Relaxed structures from a DFT study of W on Si's site at the 30° Shockley partial in Si (Fd-3m)

They can include metastable forms and reference structures, such as a clean host or a free molecule. Learned potentials proposed many of the starting structures, and made any amorphous part.

The defect in the dipole's cell (Si575W, charge +2, net moment 1.2 μB), relaxed in r2SCAN:
576
Lattice="20.5541 -18.8822 0.9265 19.5229 18.8822 -0.7957 0 0 15.3992" pbc="T T T"
Si 11.99 9.025 -0.316
Si 27.57 9.821 -0.264
Si 25.388 6.669 -0.166
Si 25.364 9.019 -0.183
Si 14.23 9.805 -0.205
Si 14.255 12.173 -0.192
Si 16.552 3.532 -0.078
Si 23.238 3.528 -0.055
Si 16.5 5.888 -0.149
Si 23.177 5.882 -0.118
Si 18.725 6.666 -0.119
Si 18.706 9.023 -0.14
Si 20.929 9.805 -0.136
Si 20.938 12.162 -0.112
Si 16.497 12.946 -0.124
Si 23.156 12.949 -0.137
Si 16.556 15.306 -0.059
Si 23.191 15.306 -0.072
Si 21.029 2.741 -0.034
Si 18.795 16.102 -0.028
Si 12.379 -0.408 0.144
Si 18.93 -0.394 0.094
Si 25.769 -0.371 0.11
Si 14.552 0.39 0.075
Si 21.141 0.387 0.084
Si 28.042 0.428 0.108
Si 19.057 -2.747 0.189
Si 12.423 -2.775 0.267
Si 25.797 -2.725 0.281
Si 28.085 -6.666 0.411
Si 10.288 -6.031 0.433
Si 10.283 -3.722 0.434
Si 30.315 -5.853 0.51
Si 30.307 -3.464 0.457
Si 8.049 -6.727 0.553
Si 5.874 -2.771 0.665
Si 32.587 -2.785 0.741
Si 5.946 -0.391 0.842
Si 3.779 0.41 0.934
Si 32.629 -0.44 1.023
Si 39.53 -0.411 1.064
Si 37.335 0.406 1.092
Si 4.061 2.764 1.16
Si 6.33 3.529 1.241
Si 6.375 5.894 1.321
Si 33.104 3.611 1.412
Si 30.881 2.85 1.498
Si 33.134 5.96 1.472
Si 8.625 6.644 1.522
Si 28.708 6.706 1.613
Si 28.694 9.049 1.635
Si 10.873 9.834 1.583
Si 9.182 -0.621 1.714
Si 10.949 2.695 1.682
Si 13.135 5.878 1.683
Si 26.512 5.89 1.747
Si 15.355 9.028 1.734
Si 24.254 9.799 1.749
Si 13.173 3.515 1.766
Si 26.567 3.536 1.808
Si 19.844 5.881 1.814
Si 15.366 6.666 1.76
Si 22.062 6.662 1.805
Si 22.038 9.016 1.786
Si 17.587 9.806 1.781
Si 24.253 12.149 1.77
Si 17.604 12.167 1.804
Si 19.833 12.95 1.821
Si 17.683 2.745 1.869
Si 24.366 2.741 1.87
Si 19.902 3.525 1.877
Si 19.883 15.308 1.891
Si 22.108 16.106 1.874
Si 15.602 -0.397 2.047
Si 22.304 -0.398 1.996
Si 11.243 0.369 2.04
Si 17.81 0.392 2.013
Si 24.52 0.388 1.97
Si 17.96 -16.108 2.084
Si 20.189 -15.314 2.073
Si 20.243 -12.954 2.15
Si 20.189 -3.531 2.121
Si 15.729 -2.751 2.132
Si 22.41 -2.751 2.131
Si 29.306 -0.207 2.137
Si 15.825 -12.153 2.194
Si 22.474 -12.17 2.168
Si 15.823 -9.801 2.226
Si 22.497 -9.806 2.201
Si 18.041 -9.022 2.192
Si 24.733 -9.023 2.249
Si 18.02 -6.667 2.182
Si 24.735 -6.652 2.232
Si 13.573 -5.901 2.243
Si 20.24 -5.886 2.175
Si 13.529 -3.548 2.194
Si 26.969 -3.468 2.238
Si 11.389 -9.06 2.346
Si 26.974 -5.851 2.312
Si 9.168 -2.88 2.325
Si 29.215 -2.611 2.341
Si 29.199 -9.856 2.407
Si 11.376 -6.722 2.369
Si 31.439 -6.667 2.468
Si 6.941 -5.955 2.494
Si 6.959 -3.616 2.54
Si 33.684 -5.904 2.643
Si 33.723 -3.531 2.706
Si 7.249 0.368 2.692
W 31.561 0.889 2.728
Si 35.988 -2.79 2.793
Si 2.706 -0.407 2.851
Si 0.513 0.401 2.899
Si 36.194 -0.428 2.972
Si 34.036 0.466 3.127
Si 7.475 2.707 3.15
Si 34.18 2.833 3.336
Si 32.033 6.718 3.421
Si 9.747 3.432 3.538
Si 29.817 3.619 3.515
Si 9.751 5.823 3.48
Si 29.817 5.961 3.522
Si 11.99 9.026 3.535
Si 11.987 6.646 3.581
Si 14.226 9.815 3.643
Si 27.583 9.811 3.58
Si 14.319 2.737 3.732
Si 27.657 2.744 3.745
Si 16.495 5.883 3.701
Si 23.185 5.881 3.728
Si 18.721 6.663 3.73
Si 25.397 6.672 3.676
Si 18.705 9.022 3.708
Si 25.37 9.023 3.663
Si 20.929 9.805 3.712
Si 14.244 12.189 3.66
Si 20.943 12.164 3.735
Si 23.165 12.95 3.709
Si 16.487 12.955 3.727
Si 21.033 2.741 3.81
Si 16.546 3.525 3.772
Si 23.242 3.526 3.787
Si 16.537 15.317 3.802
Si 23.213 15.309 3.772
Si 18.775 16.105 3.823
Si 18.967 -0.394 3.928
Si 25.584 -0.398 3.935
Si 21.176 0.388 3.912
Si 27.785 0.385 3.868
Si 21.271 -16.114 3.991
Si 16.891 -15.294 4.034
Si 23.514 -15.321 4.017
Si 19.064 -2.749 4.034
Si 12.227 -0.426 4.049
Si 14.443 0.387 3.954
Si 23.575 -12.961 4.096
Si 16.916 -12.939 4.108
Si 19.14 -12.164 4.083
Si 19.149 -9.807 4.115
Si 21.374 -9.029 4.121
Si 21.358 -6.671 4.108
Si 16.906 -5.89 4.108
Si 23.585 -5.895 4.139
Si 16.853 -3.536 4.057
Si 23.54 -3.538 4.075
Si 12.416 -2.772 4.124
Si 25.765 -2.746 4.119
Si 25.817 -12.188 4.162
Si 12.508 -9.83 4.241
Si 25.845 -9.819 4.187
Si 14.714 -9.028 4.163
Si 14.695 -6.677 4.156
Si 28.084 -9.042 4.305
Si 28.094 -6.662 4.262
Si 10.245 -5.911 4.289
Si 10.224 -3.55 4.297
Si 30.341 -3.467 4.306
Si 8.046 -6.724 4.402
Si 30.331 -5.853 4.366
Si 5.915 -2.791 4.506
Si 32.614 -2.75 4.641
Si 6.125 -0.429 4.629
Si 3.915 0.392 4.736
Si 39.443 -0.405 4.921
Si 32.886 -0.411 4.994
Si 37.23 0.406 4.976
Si 4.08 2.756 4.999
Si 30.758 0.54 5.054
Si 6.343 3.52 5.074
Si 6.384 5.888 5.161
Si 33.111 3.632 5.293
Si 33.13 5.969 5.334
Si 30.916 2.85 5.427
Si 8.63 6.644 5.367
Si 10.874 9.834 5.435
Si 10.923 2.681 5.547
Si 13.127 5.867 5.536
Si 28.708 6.692 5.483
Si 28.695 9.039 5.487
Si 13.16 3.5 5.62
Si 26.504 5.896 5.599
Si 15.36 6.66 5.608
Si 15.353 9.025 5.578
Si 22.038 9.015 5.633
Si 17.587 9.804 5.627
Si 24.253 9.796 5.597
Si 24.25 12.145 5.623
Si 17.606 12.165 5.647
Si 17.688 2.744 5.714
Si 24.349 2.742 5.724
Si 19.905 3.525 5.723
Si 26.544 3.546 5.657
Si 19.847 5.88 5.66
Si 22.064 6.661 5.65
Si 19.836 12.951 5.664
Si 19.888 15.31 5.729
Si 22.115 16.107 5.711
Si 17.836 0.392 5.833
Si 24.469 0.389 5.849
Si 17.94 -16.113 5.947
Si 20.173 -15.32 5.926
Si 15.637 -0.398 5.852
Si 22.267 -0.401 5.866
Si 28.833 -0.435 5.868
Si 20.231 -12.96 6.003
Si 22.462 -12.177 6.02
Si 18.041 -9.022 6.046
Si 18.018 -6.668 6.036
Si 20.237 -5.889 6.027
Si 13.535 -3.553 6.041
Si 20.184 -3.533 5.972
Si 15.734 -2.753 5.973
Si 22.403 -2.754 5.981
Si 11.093 0.35 5.99
Si 15.824 -12.151 6.052
Si 15.823 -9.8 6.08
Si 22.484 -9.817 6.051
Si 24.718 -9.042 6.101
Si 24.709 -6.681 6.081
Si 13.577 -5.906 6.085
Si 26.901 -3.54 6.085
Si 11.388 -9.066 6.171
Si 11.379 -6.728 6.169
Si 26.941 -5.902 6.16
Si 29.139 -2.753 6.175
Si 29.2 -9.855 6.256
Si 31.444 -6.666 6.327
Si 6.936 -5.958 6.347
Si 9.143 -2.87 6.302
Si 6.943 -3.62 6.419
Si 33.686 -5.9 6.508
Si 33.731 -3.529 6.59
Si 2.753 -0.404 6.637
Si 7.088 0.397 6.642
Si 35.987 -2.765 6.663
Si 0.551 0.401 6.694
Si 36.111 -0.398 6.897
Si 9.14 -0.618 6.956
Si 33.906 0.456 7.012
Si 7.446 2.725 7.019
Si 34.16 2.807 7.183
Si 9.744 5.829 7.334
Si 32.023 6.73 7.281
Si 9.731 3.441 7.394
Si 29.823 3.571 7.409
Si 29.822 5.924 7.393
Si 11.984 6.645 7.432
Si 11.992 9.023 7.384
Si 27.572 9.814 7.421
Si 16.501 5.886 7.548
Si 25.387 6.67 7.529
Si 25.364 9.02 7.513
Si 14.231 9.806 7.491
Si 14.257 12.175 7.506
Si 14.333 2.736 7.579
Si 27.643 2.767 7.587
Si 16.554 3.529 7.619
Si 23.231 3.528 7.641
Si 23.177 5.881 7.579
Si 18.727 6.664 7.578
Si 18.707 9.022 7.556
Si 20.93 9.804 7.561
Si 20.937 12.163 7.584
Si 16.498 12.95 7.572
Si 23.156 12.948 7.559
Si 16.559 15.31 7.642
Si 23.191 15.306 7.623
Si 21.023 2.74 7.663
Si 18.798 16.105 7.669
Si 21.28 -16.116 7.831
Si 12.382 -0.409 7.844
Si 18.927 -0.395 7.79
Si 25.586 -0.406 7.788
Si 14.557 0.389 7.775
Si 21.135 0.386 7.775
Si 27.772 0.419 7.762
Si 16.864 -15.308 7.896
Si 23.523 -15.326 7.855
Si 23.579 -12.965 7.939
Si 19.133 -12.17 7.936
Si 16.846 -3.533 7.909
Si 23.53 -3.541 7.928
Si 19.056 -2.749 7.886
Si 16.91 -12.951 7.963
Si 25.822 -12.197 8.007
Si 19.147 -9.812 7.967
Si 25.843 -9.828 8.035
Si 14.708 -9.027 8.016
Si 21.371 -9.033 7.973
Si 14.685 -6.676 8.009
Si 21.355 -6.675 7.96
Si 16.897 -5.887 7.96
Si 23.581 -5.899 7.991
Si 12.424 -2.776 7.966
Si 25.754 -2.756 7.976
Si 12.492 -9.807 8.096
Si 28.085 -6.67 8.114
Si 10.289 -6.032 8.131
Si 10.284 -3.723 8.133
Si 28.082 -9.049 8.156
Si 8.05 -6.732 8.243
Si 30.322 -5.853 8.217
Si 30.325 -3.466 8.172
Si 5.873 -2.771 8.36
Si 32.593 -2.718 8.511
Si 5.942 -0.39 8.534
Si 3.773 0.411 8.623
Si 39.532 -0.408 8.743
Si 37.339 0.403 8.785
Si 4.059 2.763 8.857
Si 6.328 3.528 8.94
Si 32.8 -0.373 8.952
Si 6.375 5.893 9.02
Si 33.108 3.621 9.144
Si 33.134 5.958 9.182
Si 8.625 6.643 9.222
Si 28.693 6.732 9.313
Si 28.686 9.067 9.329
Si 10.875 9.831 9.283
Si 9.18 -0.621 9.412
Si 10.949 2.694 9.381
Si 30.904 2.873 9.352
Si 13.136 5.877 9.382
Si 26.502 5.902 9.449
Si 15.358 9.024 9.428
Si 24.254 9.799 9.448
Si 13.175 3.514 9.465
Si 26.541 3.548 9.516
Si 19.845 5.88 9.513
Si 15.368 6.662 9.457
Si 22.063 6.662 9.505
Si 22.038 9.016 9.484
Si 17.59 9.805 9.477
Si 24.253 12.149 9.468
Si 17.608 12.165 9.499
Si 19.836 12.95 9.518
Si 17.685 2.745 9.569
Si 24.346 2.745 9.572
Si 19.903 3.524 9.578
Si 19.888 15.308 9.587
Si 22.111 16.106 9.571
Si 15.609 -0.396 9.749
Si 22.265 -0.401 9.709
Si 28.821 -0.387 9.719
Si 11.242 0.368 9.739
Si 17.819 0.392 9.717
Si 24.462 0.391 9.694
Si 17.964 -16.114 9.789
Si 20.188 -15.318 9.772
Si 20.24 -12.96 9.85
Si 20.181 -3.534 9.823
Si 15.732 -2.75 9.833
Si 22.399 -2.754 9.835
Si 15.823 -12.15 9.903
Si 22.47 -12.179 9.868
Si 15.824 -9.801 9.929
Si 22.487 -9.818 9.9
Si 18.04 -9.022 9.894
Si 24.72 -9.043 9.95
Si 18.018 -6.668 9.883
Si 24.708 -6.68 9.931
Si 13.574 -5.899 9.943
Si 20.236 -5.889 9.877
Si 13.531 -3.546 9.893
Si 26.9 -3.534 9.939
Si 11.387 -9.056 10.05
Si 26.939 -5.897 10.012
Si 9.167 -2.881 10.023
Si 29.124 -2.716 10.026
Si 30.885 0.614 9.967
Si 29.199 -9.857 10.108
Si 11.376 -6.718 10.07
Si 31.45 -6.67 10.17
Si 6.941 -5.957 10.187
Si 6.958 -3.617 10.235
Si 33.698 -5.912 10.348
Si 33.746 -3.547 10.412
Si 7.244 0.367 10.389
Si 36.012 -2.778 10.498
Si 2.71 -0.406 10.543
Si 0.518 0.401 10.588
Si 36.287 -0.423 10.705
Si 34.129 0.389 10.787
Si 7.473 2.705 10.849
Si 34.203 2.767 11.005
Si 32.03 6.726 11.125
Si 9.745 3.43 11.237
Si 29.789 3.726 11.233
Si 9.751 5.821 11.18
Si 29.79 6.035 11.24
Si 11.992 9.023 11.235
Si 11.987 6.643 11.281
Si 14.232 9.8 11.341
Si 27.577 9.825 11.278
Si 14.32 2.737 11.432
Si 27.657 2.77 11.436
Si 16.496 5.883 11.401
Si 23.183 5.883 11.431
Si 18.723 6.663 11.43
Si 25.392 6.676 11.382
Si 18.706 9.022 11.407
Si 25.367 9.028 11.365
Si 20.931 9.805 11.412
Si 14.257 12.166 11.353
Si 20.944 12.164 11.434
Si 16.496 12.945 11.426
Si 23.166 12.95 11.409
Si 21.031 2.742 11.516
Si 16.547 3.525 11.473
Si 23.239 3.528 11.495
Si 16.554 15.304 11.494
Si 23.213 15.309 11.472
Si 18.79 16.103 11.523
Si 18.971 -0.391 11.642
Si 21.181 0.39 11.639
Si 27.713 0.406 11.619
Si 21.275 -16.115 11.689
Si 16.884 -15.309 11.735
Si 23.516 -15.322 11.716
Si 19.066 -2.746 11.74
Si 12.228 -0.425 11.748
Si 25.541 -0.397 11.657
Si 14.444 0.388 11.654
Si 16.921 -12.952 11.807
Si 23.576 -12.962 11.796
Si 19.14 -12.168 11.783
Si 19.149 -9.81 11.816
Si 21.373 -9.031 11.822
Si 21.354 -6.673 11.81
Si 16.908 -5.886 11.81
Si 23.58 -5.897 11.841
Si 16.855 -3.533 11.759
Si 23.531 -3.539 11.781
Si 12.416 -2.77 11.823
Si 25.751 -2.747 11.828
Si 25.818 -12.189 11.863
Si 12.511 -9.824 11.944
Si 25.844 -9.821 11.888
Si 14.717 -9.021 11.864
Si 14.697 -6.671 11.857
Si 28.084 -9.044 12.005
Si 28.092 -6.665 11.961
Si 10.244 -5.907 11.989
Si 10.224 -3.547 11.996
Si 30.343 -3.461 12.002
Si 8.043 -6.714 12.1
Si 30.33 -5.849 12.056
Si 5.916 -2.794 12.205
Si 32.63 -2.745 12.328
Si 6.122 -0.43 12.329
Si 3.911 0.392 12.437
Si 30.947 0.606 12.426
Si 39.497 -0.411 12.635
Si 33 -0.415 12.681
Si 37.309 0.399 12.681
Si 4.08 2.755 12.7
Si 6.343 3.519 12.775
Si 6.383 5.888 12.862
Si 30.945 2.868 13.046
Si 33.141 3.618 12.951
Si 33.148 5.957 13.021
Si 8.63 6.643 13.067
Si 10.873 9.835 13.132
Si 10.921 2.681 13.246
Si 13.126 5.867 13.236
Si 28.69 6.746 13.19
Si 28.685 9.077 13.195
Si 13.159 3.5 13.32
Si 26.504 5.9 13.305
Si 15.361 6.658 13.31
Si 15.354 9.022 13.281
Si 22.037 9.017 13.335
Si 17.588 9.801 13.329
Si 24.253 9.798 13.3
Si 24.249 12.147 13.325
Si 17.609 12.161 13.349
Si 17.688 2.747 13.417
Si 24.356 2.743 13.429
Si 19.905 3.527 13.428
Si 26.549 3.545 13.361
Si 19.846 5.882 13.363
Si 22.063 6.663 13.354
Si 19.838 12.949 13.367
Si 19.892 15.308 13.433
Si 22.119 16.107 13.415
Si 29.024 -0.342 13.471
Si 17.834 0.394 13.54
Si 17.956 -16.116 13.642
Si 20.182 -15.316 13.628
Si 15.636 -0.397 13.554
Si 22.299 -0.394 13.596
Si 24.515 0.394 13.603
Si 20.238 -12.957 13.702
Si 22.468 -12.172 13.72
Si 15.832 -12.145 13.744
Si 18.045 -9.018 13.745
Si 18.022 -6.664 13.738
Si 20.241 -5.884 13.73
Si 13.535 -3.549 13.741
Si 20.19 -3.528 13.677
Si 15.735 -2.75 13.675
Si 22.411 -2.748 13.692
Si 11.091 0.35 13.689
Si 15.829 -9.796 13.778
Si 22.49 -9.811 13.751
Si 24.724 -9.032 13.801
Si 24.72 -6.667 13.78
Si 13.578 -5.901 13.785
Si 26.927 -3.509 13.782
Si 11.389 -9.058 13.871
Si 11.38 -6.722 13.869
Si 26.954 -5.878 13.856
Si 29.161 -2.689 13.851
Si 29.2 -9.856 13.956
Si 31.443 -6.664 14.02
Si 9.142 -2.87 14.002
Si 6.935 -5.958 14.051
Si 6.942 -3.62 14.121
Si 33.696 -5.928 14.195
Si 33.748 -3.568 14.246
Si 7.085 0.395 14.343
Si 36.001 -2.783 14.35
Si 2.764 -0.405 14.351
Si 0.566 0.399 14.414
Si 36.186 -0.423 14.588
Si 9.139 -0.618 14.657
Si 33.993 0.407 14.679
Si 7.446 2.724 14.72
Si 34.168 2.77 14.857
Si 29.821 3.609 14.996
Si 9.744 5.828 15.033
Si 32.037 6.731 14.962
Si 9.731 3.441 15.094
Si 29.83 5.952 15.066
Si 11.983 6.646 15.132
Si 14.332 2.737 15.279
Si 27.675 2.75 15.276
Si 21.285 -16.115 15.534
Si 16.862 -15.312 15.585
Si 23.525 -15.324 15.558
Si 23.581 -12.963 15.64
Si 19.137 -12.167 15.634
Si 16.847 -3.53 15.609
Si 23.563 -3.519 15.631
Si 16.914 -12.953 15.655
Si 25.823 -12.194 15.708
Si 19.153 -9.808 15.665
Si 25.845 -9.824 15.735
Si 14.712 -9.022 15.712
Si 21.378 -9.024 15.673
Si 14.686 -6.673 15.708
Si 21.369 -6.664 15.66
Si 16.899 -5.885 15.66
Si 23.599 -5.88 15.691
Si 12.499 -9.806 15.791
Si 28.082 -9.046 15.855
